Computed values

We ran r²SCAN+rVV10 on the reaction MoO2(acac)2 → C10H13MoO6* + H* (by C-H scission; MoO2(acac)2 = bis(acetylacetonato)dioxomolybdenum) on pristine Ru(0001) (1.57 nm² surface unit cell) (remark: not checked against measurements; a structure isn't fully relaxed) and found that its reaction energy (from the separated reactants to the adsorbed products, with the surface annealed) is -4.72 eV.
We ran transition-state theory on optB88-vdW//r²SCAN+rVV10 on the reaction [C6H6N]* + MoO2Cl2 → Cl* + [C6H6N]MoO2Cl at a full inhibitor layer of aniline (bound by aniline → C6H6N* + H*; 1.7 per nm²) on unpassivated a-HfO2 slab without adsorbates (1.19 nm² surface unit cell, gas-phase pressure of 10 Pa) (remark: not checked against measurements; one patch of a glass that a learned potential made; with estimated vibrations) and found that its Arrhenius activation energy of desorption of the gaseous product (400 °C) is 0.71 eV and its log10 of the rate constant of desorption of the gaseous product in s⁻¹ (400 °C) is 12.7.
We ran rev-vdW-DF2//r²SCAN+rVV10 on the reaction C4H4N* + H2 → pyrrole + H* at a full inhibitor layer of pyrrole (bound by pyrrole → C4H4N* + ½ H2; 4.7 per nm²) on pristine W(110) (1.48 nm² surface unit cell) (remark: r2SCAN+rVV10 missed its lab check on layers' densities and losses) and found that its reaction energy (from the separated reactants to the adsorbed products) is -1.13 eV, its reaction energy (from the separated reactants to the separated products) is 0.09 eV and its desorption energy of the gaseous product is 1.22 eV.
We ran transition-state theory on optB88-vdW//r²SCAN+rVV10 on the reaction MoOCl4 → MoOCl3* + Cl* on clean c-TaN(100), distorted (1.54 nm² surface unit cell, gas-phase pressure of 10 Pa) (remark: r2SCAN+rVV10 missed its lab check on sticking probabilities; a structure isn't fully relaxed; its electronic state is in doubt; other bonds change too; the ideal slab's distortion is peculiar to this cell) and found that its log10 of the reverse rate constant in s⁻¹ (250 °C) is 4.4 and its log10 of the reaction probability per collision (250 °C) is 0.0.